Computed values

Sc₂IrPtIn₄ in Amm2, no. 38 by r²SCAN → shortest Sc–Ir bond length 2.70 Å, shortest Ir–In bond length 2.76 Å, shortest Sc–Pt bond length 2.77 Å, shortest Pt–In bond length 2.78 Å
YMgInSe₃ in Cmcm, no. 63 by r2SCAN+rVV10 → shortest Mg–Se bond length 2.51 Å, shortest Y–Se bond length 2.87 Å, shortest In–Se bond length 3.25 Å